r²SCAN+rVV10 predicts that wurtzite-type GaN with scandium substituted on 41.7% of the cation sites ((0001) film, -1% biaxial strain, one Ga28Sc20N48 SQS) has an effective coordination number of Ga of 4.0, a mean bond length of Ga of 1.958 Å, an effective coordination number of Sc of 4.0, a mean bond length of Sc of 2.070 Å, an effective coordination number of N of 3.9 and a mean bond length of N of 1.997 Å. r²SCAN+rVV10 on rescaled PBEsol geometries predicts that the [1-12]-oriented step edge on the (110) face of Cu (#225) (obtained from the unreconstructed stepped (7 5 -1) surface with single-layer steps and 6.2 Å terraces) (remark: this method missed its lab check) has a step formation energy per period of 186 meV and a step formation energy per length of 42.5 meV/Å. r²SCAN ΔSCF on r²SCAN+rVV10 geometries predicts that a C atom (in C6H18HfN3; bonded to 2 H, N and C; one of 2 alike) of the adsorbed product of the step O-Hf(NEtMe)3* + NH3 → O-Hf(NH2)(NEtMe)2* + HNEtMe (earlier: Hf(NEtMe)4 binds at O-H and loses NEtMe as HNEtMe) on OH-terminated α-cristobalite SiO2(101) bearing 4.9 single Si–OH groups per square nanometer (adsorbed at an areal density of 0.61/nm²) (remark: not checked against measurements; the product may have lower forms) has a core-level C 1s binding-energy shift (relative to C bonded to 2 H, N and C in gaseous Hf(NEtMe)4) of -0.17 eV, an initial-state part of the C 1s shift (relative to C bonded to 2 H, N and C in gaseous Hf(NEtMe)4) of 0.42 eV and a final-state (screening) part of the C 1s shift (relative to C bonded to 2 H, N and C in gaseous Hf(NEtMe)4) of -0.59 eV. r2SCAN predicts that a freestanding 0.68-nm-thick (110)-oriented thin film of Si2W (#139) (slab of 3 atomic layers, ordered N adlayer (5.6 atoms/nm²) on the top surface) (remark: this method missed its lab check on elements' work functions) has a work function (mean of the top and bottom faces) of 4.92 eV. r2SCAN gives a Zn atom (bonded to 4 O; 3.28 Å from the defect) at an O vacancy (charge 0; the missing O was bonded to 3 In and 1 Ga; nearest metals In at 1.7 Å, Ga at 1.8 Å, In at 2.4 Å, In at 2.6 Å and Zn at 3.3 Å) in a-InGaZnO4 at a low density of 5.53 g/cm³ (remark: such values missed their lab check; a learned potential made the glass; the sign means little, as η is near 1) a quadrupole coupling C_Q of ⁶⁷Zn of -24.0 MHz and a field-gradient asymmetry η of 0.90. ωB97M-V//ωB97X-D3(BJ) predicts that the gas-phase dissociative electron attachment e⁻ + Zr(iPr)(OMe)3 → Zr(OMe)3⁻ + iPr (remark: not checked against measurements) has a thermochemical threshold energy at 0 K of 2.41 eV. PBE0-D3(BJ) on r²SCAN+rVV10 geometries gives the reaction Si-C + HBr → Si-Br + H-C of one molecule with one Si-C bond in hydrogenated amorphous silicon carbonitride (a-SiCN:H, 39 at.% H, Si36N22C28H54 cell) (one site picked for a low-lying TS, d(Si–C) = 1.92 Å, attacked Si bound to 2 N + 2 C, leaving C to 1 H + 3 Si, ∠Si–C–X = 93°, 102°, 146°) (remark: the glass is a bond-switching model) a calculated gap of the cell at Γ (before the molecule comes) of 5.49 eV, a calculated gap of the cell at Γ (with the molecule beside it, before it reacts) of 5.54 eV and a calculated gap of the cell at Γ (in the product) of 5.20 eV. r2SCAN predicts that H interstitial in 1:3:2 (In:Ga:Zn) amorphous In-Ga-Zn oxide (averaged over all O with 2 Ga and 2 Zn nearest neighbours) (remark: a learned potential made the glass; not checked against measurements) has an energy relative to the average O site (charge +1) of 0.20 eV. LAK on r²SCAN geometries predicts that an O atom (bonded to 1 In and 2 Ga at 1.87 to 2.16 Å) in amorphous indium gallium zinc oxide with an atomic ratio of In:Ga:Zn = 1:1:2 (pristine, quenched model 4) (remark: such values missed their lab check; a learned potential made the glass) has a quadrupole coupling C_Q of ¹⁷O of 5.72 MHz. r²SCAN+rVV10 predicts that baddeleyite-type (P21/c) HfO2 with 6.25% Mo substitution and 3.12% charge-compensating vacancies, both as a share of cation sites (cell and ions relaxed to zero stress, single Hf29Mo2O64 SQS cell) has a mean Bader charge of Mo of 2.83 e, a mean Bader charge of Hf of 2.72 e and a mean Bader charge of O of -1.32 e. optB88-vdW//rev-vdW-DF2 predicts that Ir(hfac)(CO)2 adsorbed on Ir(211) (hfac: hexafluoroacetylacetonate) (remark: the same calculation in rev-vdW-DF2 missed its lab check on binding energies; some starts fell apart, so it may be short-lived) has a harmonic free energy of adsorption at 10 Pa (200 °C) of -2.75 eV, a harmonic free energy of adsorption at 10 Pa (300 °C) of -2.45 eV and a harmonic free energy of adsorption at 10 Pa (400 °C) of -2.16 eV. RPBE//r²SCAN+rVV10 predicts that the reaction O(g) → O(surface) on initially clean Ru(10-10) after adsorption of 17.4 O atoms per nm² (surface unit cell of 0.92 nm²) (remark: r2SCAN+rVV10 missed its lab check; a rebuilt layer, which a real surface needn't reach; r2SCAN+rVV10's magnetism here may be an artefact) has a mean reaction energy (from zero up to this coverage) of -4.48 eV. r2SCAN predicts that an excess Ir atom dissolved in fluorosilicate glass (SiOF) at 7% F (in the +3 charge state, mean over the most stable site of each cell) (remark: this method missed its lab check; the glass is a bond-switching model) has a distance from Ir to its nearest atom of 2.05 Å. CCSD(T)//ωB97X-D3(BJ) predicts that the gas-phase electron-impact dissociative ionization e + HfFCl → HfCl⁺ + F + 2e (remark: not checked against measurements; spin-contaminated) has a thermochemical threshold energy at 0 K of 13.87 eV. HSE06 on r²SCAN geometries predicts that an O atom (bonded to 2 In and 2 Ga; 3.43 Å from the defect) at an O vacancy holding one H (charge -1; as H on metal; the missing O was bonded to 3 In and 1 Ga; nearest metals In at 2.0 Å, Ga at 2.1 Å, In at 2.2 Å, In at 2.4 Å and Ga at 3.2 Å) in In-Ga-O in the amorphous phase (In:Ga at. ratio 1:1) (remark: such values missed their lab check; a learned potential made the glass; it may ionize in a larger cell; metals trap two of the electrons, and in HSE06 such forms are almost never as stable as charge +1) has a quadrupole coupling C_Q of ¹⁷O of 3.04 MHz. B3LYP-D4/C-PCM with 12 explicit outer waters gives aqueous [Zr(C2O4)(H2O)6]²⁺ (dodecahedral, singlet, ligand bound by 2 carboxyl O; ligand, in any protonation state: oxalate) a mean bond length from Zr to the ligand's carboxyl O of 2.185 Å, a mean bond length from Zr to water of 2.239 Å, a number of hydrogen bonds donated to the outer waters of 11 and a number of hydrogen bonds accepted from the outer waters of 3.